* amorphous indium tantalum oxide (In:Ta = 5:1 in atomic ratio) with interstitial hydrogen, per-site values, averaged: r²SCAN + transition-state theory (remark: a learned potential made the glass; not checked against measurements) order of magnitude (log10) of the per-second rate at which the proton moves to another O by its lowest-barrier hop at 100 °C, charge state +1 5.6, order of magnitude (log10) of the per-second rate at which the proton moves to another O by its lowest-barrier hop at 250 °C, charge state +1 7.6
* GaP, S dopant on a P site adjacent to a Ga vacancy, charge 0, spin 1, about C3v symmetry, nucleus: Ga with 4 P at 2.36 Å, 4.59 Å from the atom with the most spin, mean of 6 alike: PBEsol on HSE06 geometries (remark: the isotropic part lacks core polarization) isotropic hf interaction constant a of ⁶⁹Ga -4.17 MHz, ⁶⁹Ga anisotropic hyperfine parameter b (A∥ = a + 2b) -0.14 MHz
* c-BP, interstitial Ag atom: HSE (remark: a lower state may be missing; this method missed its lab check) highest stable charge q 1 e, minimum stable charge q_min 0.00 e
* wurtzite CdS (P6₃mc) in which 2.78% of the S sites hold Cl, a dopant density of 5.5×10²⁰ cm⁻³, neutral dopant repeated periodically, cell clamped at the dopant-free r2SCAN+rVV10 lattice, SO coupling ignored: r²SCAN (remark: the same calculation in HSE06 missed its lab check) theoretical doping-induced change in the separation of the host-like conduction and valence band edges -0.034 eV